DFT results

Formula; Symmetry; Case; Method; Remark; Result
MgZrN₂; P3m1, no. 156; -; HSE; -; net moment 0.00 μB/atom
VMoO₅F; Pc, no. 7; -; r²SCAN; -; "shear modulus 35 GPa; Young's modulus 80 GPa"
CuIn3P2Te2; P-4m2; -; HSE; -; calculated band gap 0.81 eV
LaCuPO; P4/nmm, no. 129; -; r2SCAN+rVV10, for the best-conducting or the mean polarisation; -; energy of the lowest plasmon for the best-conducting or the mean polarisation 1.45 eV
Ba₂Gd₂Cu₂Ti₂O₁₁; Pmc2₁, no. 26; -; r2SCAN+U; -; volume 12.6 Å³/atom
YAu₂; I4/mmm, no. 139; -; G0W0@r2SCAN; -; "lifetime of electrons at 2 eV by G0W0 13.2 fs; inelastic mean free path of electrons at 2 eV by G0W0 6.1 nm; inelastic mean free path of electrons at 5 eV by G0W0 0.8 nm; lifetime of holes at 2 eV by G0W0 10.1 fs; inelastic mean free path of holes at 2 eV by G0W0 6.6 nm"
AlRe3O12; Ia-3; -; r2SCANh; -; volume 18.6 Å³/atom
Mg₅Zr₂Sb₄; P4̄m2, no. 115; -; GGA-PBEsol; -; bulk modulus 57 GPa
GaMoO₃; P6₃/mmc, no. 194; temperature: 300; r2SCAN+U; without scattering by spins; "lattice thermal conductivity in its best direction at 300 K by the Boltzmann equation in r2SCAN+U 55.21 W/(m K); mean lattice thermal conductivity with one isotope of each element at 300 K by the Boltzmann equation in r2SCAN+U 53.99 W/(m K); lattice thermal conductivity along a at 300 K by the Boltzmann equation in r2SCAN+U 55.21 W/(m K); lattice thermal conductivity along b at 300 K by the Boltzmann equation in r2SCAN+U 55.21 W/(m K); lattice thermal conductivity along c at 300 K by the Boltzmann equation in r2SCAN+U 43.96 W/(m K)"
Ba₃WN₄; I4̄3m, no. 217; -; r²SCAN; -; volume 19.8 Å³/atom
MgSiAs₂; P4̄2c, no. 112; -; r²SCAN; -; "density 3.59 g/cm³; energy above competing phases 53 meV/atom; cohesive energy 3.40 eV/atom"
PbIn₈O₈; Fm3̄m, no. 225; -; r²SCAN; -; redness a* less yellowness b* 44